When the gas-phase reaction GeF4(C2H4) → GeF4 + C2H4 is calculated with PBE0-D3(BJ) (remark: a ligand is only loosely held), the shortest Ge-C bond length to the leaving ligand in the reactant is 3.421 Å, the longest Ge–C distance to the leaving group in the reactant is 3.427 Å, the total WMBO to the leaving ligand is 0.00, the Bader charge of the leaving ligand in the reactant is 0.04 e and the D<sub>e</sub> (frozen fragment geometries) is 17 kJ mol⁻¹.

We ran PBE0-D3(BJ) on the gas-phase reaction GeH2(C2H4) → GeH2 + C2H4 and found that its shortest Ge-C bond length to the leaving ligand in the reactant is 2.136 Å, its longest Ge–C distance to the leaving group in the reactant is 2.377 Å, its total WMBO to the leaving ligand is 1.17, its Bader charge of the leaving ligand in the reactant is -0.09 e and its D<sub>e</sub> (frozen fragment geometries) is 130 kJ mol⁻¹.